Simulation summary

Task: estimate the r²SCAN result for the Ta$_{6}$W$_{3}$Re (010) surface (space group P2$_{1}$/m, monoclinic).
Answer: γ$_{surf}$ 3.02 J/m²

Task: estimate the r2SCAN+rVV10 result for the (010) surface of Ba4P2O (space group Cmce).
Answer: ionisation energy 2.85 eV

Q: What does r2SCAN with spin-orbit coupling give for defect chalcopyrite HgIn$_{2}$Te$_{4}$ (space group I-4, tetragonal)?
A: The r²SCAN linear spin-splitting constant α$_{CBM}$ is 0.26 eV Å, the Rashba contribution to the spin texture at the conduction band edge (r2SCAN) is 0.00 %, the fraction of the CBM spin texture along a single axis (r2SCAN) is 50 %, the r2SCAN overall share of conduction-band-edge spins along a single axis is 50 % and the valley splitting at the valence band maximum (r2SCAN) is 0.000 meV.

Task: estimate the r2SCAN+rVV10 result for TlPd$_{2}$Se$_{3}$ (space group P-3m1, trigonal).
Answer: G-modulus 19 GPa and Young's modulus of elasticity 49 GPa

Q: What does r²SCAN give for the Pt$_{3}$Ga (101) surface (space group P4/mbm, tetragonal)?
A: The work function Φ is 5.17 eV.

Q: What does r2SCAN+rVV10 give for Pb$_{3}$Bi$_{2}$Te$_{6}$ (space group R-3m, rhombohedral)?
A: The E$_{form}$ is -0.39 eV atom⁻¹.

Task: estimate the the study of a defect (r2SCAN, against HSE06's band edges) result for Ti on Cu's site in Cu2ZnSiTeSe3 (space group Cm).
Answer: defect formation enthalpy at mid-gap E$_{F}$ under the growth conditions most favourable to the defect 2.47 eV

Q: What does r²SCAN give for Y$_{4}$C$_{5}$ (space group P2/m, monoclinic)?
A: The bulk modulus K is 107 GPa.